Computed values

At the r2SCAN with HSE06 band edges level, substitutional Cl on the O site ($\mathrm{Cl_{O}}$) in orthorhombic Cd$_{2}$ZnO$_{3}$ (space group Imm2, orthorhombic) (2b (0 0.5 0.72), allowed μ$_{i}$ giving the lowest defect E$_{form}$) (remark: further charges may be stable; Its formation energy is below zero at every Fermi level, so either the crystal takes up this defect in bulk, or a competing phase that would limit it isn't listed) shows a formation energy (E$_{F}$ = E$_{g}$/2) of -0.93 eV.